Simulation summary

formula	symmetry	system	theory	surface energy [J/m²]
Sc4Pd2Al	R-3m	(0001) surface, 22.0 Å film	GGA-PBEsol	1.01